Computed values

Al-doped Si₃Ge (P-4m2, 2.08% of Ge sites substituted, 2.5×10²⁰ cm⁻³), ordered alloy, periodically repeated neutral dopants, lattice constants fixed at the undoped r2SCAN values, no SOC / TASK on r2SCAN geometries (remark: the same calculation in HSE06 missed its lab check) / theoretical change in the gap between the host-like VBM and CBM on doping -0.030 eV